Simulation summary

## Ru2Re(NH3)10Cl10 (space group C2/m, no. 12)
HSE06 hybrid DFT results
computed direct band gap: 2.40 eV

## C11H8ClN3O (space group P-1)
HSE06 hybrid DFT results
computed direct band gap: 3.45 eV
computed SOC-corrected band gap: 3.41 eV

## TlHgSbS3 (space group P2_1/m, no. 11)
HSE06 hybrid DFT results
computed direct band gap: 1.50 eV
computed SOC-corrected band gap: 1.43 eV
computed lowest direct energy gap with spin–orbit effects: 1.43 eV

## C9H10N2OS (space group P21)
r2SCAN+rVV10 results
computed direct band gap: 2.84 eV

## rubidium lanthanum cerium sulfide Rb2La2CeS6 (space group C2/m, no. 12)
r2SCAN+rVV10 results
computed direct band gap: 1.45 eV

## rubidium sodium plutonium sulfide RbNaPuS3 (space group P2_1/m, no. 11)
HSE06 hybrid DFT results
computed direct band gap: 1.62 eV

## sodium calcium rhenium oxide Na3Ca3ReO8 (space group R-3m, no. 166)
HSE06 hybrid DFT results
computed direct band gap: 2.79 eV
computed SOC-corrected band gap: 2.62 eV
computed lowest direct energy gap with spin–orbit effects: 2.62 eV

## K2CaI2Br2 (space group Immm, no. 71)
r2SCAN+rVV10 results
computed direct band gap: 3.57 eV
computed SOC-corrected band gap: 3.41 eV